First-principles data

| formula | case | method | remark | energy of the transition state less that on the clean surface, both relative to the gas [eV] |
|---|---|---|---|---|
| Rh(acac)(CO)$_{2}$* → Rh(CH$_{3}$C(O)CHC(CH$_{2}$)O)(CO)$_{2}$* + H* on Rh(211) with a NH precoverage of 7.9 per nm² | 1.78 nm² cell, acac: acetylacetonate | optB88-vdW//rev-vdW-DF2 | the same calculation in rev-vdW-DF2 missed its lab check on clean surfaces' barriers; it binds differently on the clean surface | 3.06 |